1. trigonal ordered In0.25Al0.75N (P3m1, #156), at p = 8 GPa: HSE06 theoretical minimum direct energy gap 2.658 eV
2. trigonal SnSSe (P-3m1, #164): rVV10 theoretical minimum direct energy gap 0.528 eV
3. Cu2ScAlO4 (P-3m1): GW (G0W0 from PBE) theoretical minimum direct energy gap 3.523 eV
4. tetragonal AgBiO2 (P4mm, #99): HSE06 theoretical minimum direct energy gap 1.511 eV
5. rhombohedral InGa2AlO6 (R3, #146), biaxial ε_∥ = +1.5%, (0001) plane: PBEsol theoretical minimum direct energy gap 2.252 eV
6. SnGeSiCO8 (Imm2): PBEsol theoretical minimum direct energy gap 2.085 eV
7. HfTiO4 (P-4m2): GW (G0W0 from PBE) theoretical minimum direct energy gap 3.962 eV
8. monoclinic In4Al2As5Sb (Cm, #8): HSE06 theoretical minimum direct energy gap 0.938 eV
9. trigonal ordered Sc0.5Al0.5N (P3m1, #156): r²SCAN theoretical minimum direct energy gap 3.692 eV
10. monoclinic Sc2TaNbO8 (P2, #3), -0.75% [001] uniaxial strain: r²SCANh theoretical minimum direct energy gap 5.076 eV
11. orthorhombic SnGeSi2O8 (Cmm2, #35): PBEsol theoretical minimum direct energy gap 2.393 eV
12. orthorhombic Ge2SiN4 (Imma, #74), biaxial ε_∥ = -1%, (001) plane: HSE06@PBE theoretical minimum direct energy gap 3.517 eV
13. monoclinic ordered Sn0.2Ge0.1Si0.7 (Cm, #8), biaxial ε_∥ = +2%, (010) plane: GW (G0W0 from PBE) theoretical minimum direct energy gap 0.876 eV
14. orthorhombic ordered W0.75Mo0.25Se2 (Pmm2, #25), biaxial ε_∥ = -1.5%, (010) plane: PBE0@PBE theoretical minimum direct energy gap 2.121 eV
15. tetragonal Ba2PbSnF8 (P4mm, #99): HSE06@PBE theoretical minimum direct energy gap 4.301 eV
16. 10H-zinc sulphide (P63mc, #186), uniaxial ε_[0001] = +2.4%, ε_⊥ = 0: LDA theoretical minimum direct energy gap 1.873 eV; vs experimental value: unstrained ZnS (β, F-43m): band gap = 3.54 eV (300 K)